single W adatom on Ta(110) with Mn in a quarter of its top layer by r²SCAN+rVV10 (remark: this method missed its lab check on metal adatoms; the clean slab's structure differs between functionals; the added element's arrangement is assumed) -> adsorption energy from the free atom (negative if bound) -6.695 eV
W/Ir(111) (single adatom, 3% biaxial tensile strain) by r²SCAN+rVV10 (remark: this method missed its lab check on metal adatoms; the program warned about an electronic state) -> adsorption energy from the free atom (negative if bound) -7.288 eV
Zn adatom on Au(100) by RPBE (remark: the same calculation in r2SCAN+rVV10 missed its lab check on metal adatoms) -> adsorption energy from the free atom (negative if bound) -1.105 eV
single Y adatom on monolayer MoTe2 by HSE06+D3(BJ)//r²SCAN+rVV10 (remark: the same calculation in r2SCAN+rVV10 missed its lab check on metal adatoms) -> adsorption energy from the free atom (negative if bound) -2.117 eV
single Ti adatom on clean NiSi(010) (Pnma setting with b as the shortest axis) by r²SCAN+rVV10 (remark: this method missed its lab check on metal adatoms; the adatom is metastable, as it's lower once it enters or rearranges the surface; probably depends on the cell's size; the thin slab distorts; the surface is metastable, as it has a lower form) -> adsorption energy from the free atom (negative if bound) -5.518 eV
Bi adatom on Rh(110) by DFT (PBEsol) (remark: the same calculation in r2SCAN+rVV10 missed its lab check on metal adatoms) -> adsorption energy from the free atom (negative if bound) -5.331 eV
Na/InP(110) (single adatom, bare surface) by r²SCAN+rVV10 (remark: this method missed its lab check on metal adatoms) -> adsorption energy from the free atom (negative if bound) -1.772 eV
adsorbed Pt monomer on compressively strained Ru(0001) (1.5%, biaxial) by r²SCAN+rVV10 (remark: this method missed its lab check on metal adatoms) -> adsorption energy from the free atom (negative if bound) -5.511 eV
isolated Pt atom on Cl–Si(111) with one Cl bonded to every outermost Si atom by DFT (PBEsol) (remark: the same calculation in r2SCAN+rVV10 missed its lab check on metal adatoms; the adatom is metastable, as it's lower once it enters or rearranges the surface; it lies within the top layers, so is no ordinary adatom) -> adsorption energy from the free atom (negative if bound) -5.495 eV
a single W adatom on Al(111) with Mn in a quarter of its top layer by DFT (PBEsol) (remark: the same calculation in r2SCAN+rVV10 missed its lab check on metal adatoms; the adatom is metastable, as it's lower once it enters or rearranges the surface; the adatom is partly embedded, or the surface buckles under it; the added element's arrangement is assumed) -> adsorption energy from the free atom (negative if bound) -7.150 eV
a single Pt adatom on Ti(0001) under 3% of biaxial tension by r²SCAN+rVV10 (remark: this method missed its lab check on metal adatoms) -> adsorption energy from the free atom (negative if bound) -7.212 eV
H adatom on Nb(100) by r²SCAN+rVV10 (remark: not checked against measurements) -> adsorption energy from the free atom (negative if bound) -3.100 eV
single W adatom on Mo(110) with Ta in a quarter of its top layer by RPBE (remark: the same calculation in r2SCAN+rVV10 missed its lab check on metal adatoms; the added element's arrangement is assumed) -> adsorption energy from the free atom (negative if bound) -6.120 eV
Ir single adatom on one-layer MoS2, 1.5% biaxial stretch by HSE06+D3(BJ)//r²SCAN+rVV10 (remark: the same calculation in r2SCAN+rVV10 missed its lab check on metal adatoms) -> adsorption energy from the free atom (negative if bound) -3.167 eV
Pt/RuAl(110) (single adatom, bare surface) by rev-vdW-DF2 (remark: the same calculation in r2SCAN+rVV10 missed its lab check on metal adatoms) -> adsorption energy from the free atom (negative if bound) -5.709 eV
a single Ga adatom on Ag(111) by r²SCAN+rVV10 (remark: this method missed its lab check on metal adatoms) -> adsorption energy from the free atom (negative if bound) -2.402 eV